compound & symmetry & system & functional & remark & result \\
\hline
hafnium tantalum titanium oxide (HfTa$_{2}$TiO$_{8}$) & Cmm2 & - & GGA-PBE & - & crystallographic density D$_{x}$ 8.242 g/cm3; average distance from each atom to its closest neighbor 2.020 Å; length of lattice vector a 6.802 Å; cell parameter along the b axis 6.813 Å; cell parameter along the c axis 6.228 Å; average distance d$_{avg}$ from Ta to the 6 nearest atoms 2.024 Å \\
ilmenite-type zinc metatitanate & - & (0001) face, 13.8 Å film & HSEsol & - & electron affinity (EA) 2.6 eV \\
scandium aluminum gallium oxide (ScAl$_{3}$Ga$_{4}$O$_{12}$) & R3 & - & SevenNet-l3i5 (machine-learned potential) & - & shear modulus (VRH average) 92.35 GPa; Hill Young's modulus E$_{H}$ 240.7 GPa; maximum phonon frequency at Γ (simulation cell) 707.7 cm^-1; energy relative to the composition-weighted average of AlGaO$_{3}$ and ScGaO$_{3}$ in their R$\bar{3}$ forms 21.58 meV per atom; Poisson's ratio from the Hill-averaged bulk and shear moduli 0.303; polycrystalline longitudinal sound velocity 8.032 km s⁻¹ \\
barium strontium tin oxide (Ba$_{2}$SrSn$_{3}$O$_{9}$) & P4/mmm & Sn-site Ga (GaSn) (site 1 of 2), 1 in 6 & LAK & - & maximum site-projected spin moment 0.146 μB \\
AlBiO3 & R-3 & (11-20) surface, 10.1 Å film & PBE+D3(BJ) & doubtful: it includes the strain energy of another functional's geometry & surface energy 1.0 J/m² \\
SnGe$_{2}$STe$_{2}$ & Cm & (010) face, 8.4 Å film & r²SCAN & - & surface energy 0.3 J/m² \\
H-phase AlTi$_{2}$C & - & - & PET-MAD-S 1.6 (machine-learned potential) & - & formation energy -0.8 eV/atom \\
TiCrSe2 & P-3m1 & (11-20) surface, 5.4 Å film & GGA-PBEsol & - & surface energy 0.9 J/m² \\
L10 CoNi & P4/mmm & (110) surface, 6.9 Å film & SevenNet-0 (machine-learned potential) & - & surface energy 2.1 J/m² \\
FeZr$_{2}$HfSc$_{3}$Te$_{2}$ & Pm & - & GGA-PBE & doubtful & formation energy -0.6 eV/atom \\
MgHgZnTe3 & P3m1 & (11-20) surface, 4.5 Å film & GGA-PBE & - & electron affinity (EA) 3.0 eV \\
thorium oxysulfide (ThOS) & P4/nmm & (100) face, 9.8 Å film & r²SCAN & - & electron affinity (EA) 2.8 eV \\